Computed values

Task: estimate the Boltzmann equation in r²SCAN+rVV10 result for LiIn3GaP3TeS (space group No. 3).
Answer: Wigner coherence term as a fraction of the total lattice thermal conductivity at 300 K (r2SCAN, Boltzmann transport) 0.97 %, κ_lat anisotropy (most conductive over least conductive direction) at T = 300 K in r2SCAN with a dispersion correction 2.6, lowest directional κ_L at 300 K (r2SCAN+vdW) 4.60 W/(m·K), mean relative phonon linewidth at 300 K (dispersion-corrected r2SCAN) 0.6 % and directionally averaged lattice thermal conductivity κ_L at 300 K from the r2SCAN phonon BTE 9.28 W/(m·K)

Task: estimate the Boltzmann equation in r²SCAN+rVV10 result for CuGaGe2P4 (space group Pc).
Answer: Wigner coherence term as a fraction of the total lattice thermal conductivity at 300 K (r2SCAN, Boltzmann transport) 0.36 %, κ_L,max/κ_L,min at 300 K (r2SCAN, BTE) 1.08, 300 K lattice thermal conductivity (LTC) in the lowest-κ direction from r2SCAN Boltzmann transport calculations 46.84 W/(m·K), mean phonon Γ/ω at 300 K (r2SCAN BTE) 0.56 % and average lattice thermal conductivity at 300 K (r2SCAN+rVV10) 48.8 W/(m·K)